Calculated properties

* LiAlSiAs2 (R3m): r2SCAN ΔEf -0.43 eV/atom
* BiMgCdAlTe2 (R3m): r²SCAN+rVV10 ΔEf -0.47 eV/atom